{"compound": "ZrTiSe5S", "space_group": "Pm", "method": "HSE06+D3(BJ)", "formation energy [eV per atom]": -1.15}
{"compound": "CoNiGe2Si2", "space_group": "R-3m", "method": "PBEsol", "formation energy [eV per atom]": -0.38}
{"compound": "YTeH", "space_group": "P-6m2", "method": "PBEsol", "formation energy [eV per atom]": -1.25}
{"compound": "Ga3AlP3As", "space_group": "Cm", "method": "AM05", "remark": "doubtful: it includes the strain energy of another functional's geometry", "formation energy [eV per atom]": -0.41}
{"compound": "Rb2CaMgAs2", "space_group": "P-4m2", "method": "LDA", "formation energy [eV per atom]": -0.89}
{"compound": "LiScTe2", "space_group": "P-3m1", "method": "r²SCAN", "formation energy [eV per atom]": -1.41}
{"compound": "TiTaCo2Ge2", "space_group": "P4mm", "method": "PBEsol", "formation energy [eV per atom]": -0.55}
{"compound": "Ir2PdGa", "space_group": "P4/mmm", "method": "PBEsol", "formation energy [eV per atom]": -0.05}
{"compound": "SrAg2SnGe", "space_group": "Imm2", "method": "r²SCAN+SOC", "remark": "doubtful: it includes the strain energy of another functional's geometry", "formation energy [eV per atom]": -0.34}
{"compound": "Co2SiGe2", "space_group": "P-3m1", "method": "SCAN+rVV10", "formation energy [eV per atom]": -0.21}
{"compound": "KMg2BO3Cl2", "space_group": "R32", "method": "PBEsol", "formation energy [eV per atom]": -2.40}
{"compound": "TiNb2CN2", "space_group": "I4mm", "method": "HSE06", "remark": "doubtful: it includes the strain energy of another functional's geometry", "formation energy [eV per atom]": -1.18}
{"compound": "BaSrCaMoO6", "space_group": "F-43m", "method": "PBEsol", "formation energy [eV per atom]": -2.74}
{"compound": "Mn5SbTe2", "space_group": "I4/mmm", "method": "r²SCAN+rVV10", "remark": "doubtful: it relaxed to a cell whose proportions differ from the given one's by over 8%", "formation energy [eV per atom]": -0.13}
{"compound": "YRhPO", "space_group": "P4/nmm", "method": "SevenNet-l3i5 (machine-learned potential)", "formation energy [eV per atom]": -1.67}
{"compound": "Ga3B2NP4", "space_group": "R3m", "method": "r²SCAN", "formation energy [eV per atom]": -0.25}
{"compound": "Li3H3N2", "space_group": "Pm", "method": "N12", "formation energy [eV per atom]": -0.39}
{"compound": "In2Ga2N3Sb", "space_group": "Amm2", "method": "HSE06", "formation energy [eV per atom]": 0.20}
{"compound": "CuGa3P2Se2", "space_group": "P-4m2", "method": "MACE-MPA-0 (machine-learned potential)", "formation energy [eV per atom]": -0.46}
{"compound": "ZrTa2Ru3", "space_group": "P4/mmm", "method": "PET-MAD-S 1.6 (machine-learned potential)", "formation energy [eV per atom]": -0.49}
{"compound": "Sc2O3", "space_group": "R-3", "experiment": "Sc2O3 (Ia-3): formation enthalpy = -1908 kJ/mol", "method": "r²SCAN", "formation energy [eV per atom]": -3.78}
{"compound": "Hg4Mg2SeTe5", "space_group": "Cm", "method": "r²SCAN", "formation energy [eV per atom]": -0.51}
{"compound": "Ag10InSn", "space_group": "C2/m", "method": "PBEsol", "formation energy [eV per atom]": -0.03}
{"compound": "Si5C4Ge", "space_group": "I-4", "method": "PBEsol", "formation energy [eV per atom]": 0.01}
{"compound": "SrMo2Si2C", "space_group": "P4/mmm", "method": "LAK", "formation energy [eV per atom]": -0.25}
{"compound": "Zr4Se3S5", "space_group": "Cm", "method": "rVV10", "formation energy [eV per atom]": -1.56}
{"compound": "CaNi2Si", "space_group": "P63/mmc", "method": "HSE06", "remark": "doubtful: it includes the strain energy of another functional's geometry", "formation energy [eV per atom]": -0.54}
{"compound": "In2LuAlS6", "space_group": "R3", "method": "PBEsol", "formation energy [eV per atom]": -1.05}
{"compound": "CaB2ZrO6", "space_group": "R-3c", "method": "HSE06", "formation energy [eV per atom]": -3.04}
{"compound": "SrS3", "space_group": "P-421m", "method": "PET-OMat-S (machine-learned potential)", "formation energy [eV per atom]": -1.00}
{"compound": "KAlSe2", "space_group": "I-42d", "method": "PET-OMAD-S+D3(BJ) (machine-learned potential)", "formation energy [eV per atom]": -1.06}
{"compound": "MgPbHg2S4", "space_group": "I-42m", "method": "r²SCAN", "formation energy [eV per atom]": -0.62}